According to r²SCAN, NaSr2Nb3O10 in P4/mmm has a volume of 14.5 Å³ per atom.

At the HSE06 level, YScSe$_2$ in No. 160 shows a volume of 22.0 Å³ per atom.

At the r²SCAN level, KNa$_2$TlBr$_3$Cl in No. 6 shows a volume of 30.2 Å³ per atom.

At the r2SCAN+D3(BJ) level, ordered Ga$_{0.8}$In$_{0.2}$N in No. 71 shows a volume of 10.0 Å³ per atom.

At the WC level, tetragonal SrCuO$_2$ shows a volume of 13.0 Å³ per atom.

According to r2SCAN+D3(BJ)-ATM, ordered RbKSe$_{0.75}$S$_{0.25}$ in No. 6 has a volume of 34.4 Å³ per atom.

At the HISS level, Mo$_2$Si$_3$C$_5$ in No. 160 shows a volume of 11.1 Å³ per atom.

At the MS-B86bl level, ordered Hg$_{0.5}$Zn$_{0.5}$O in No. 160 shows a volume of 14.8 Å³ per atom.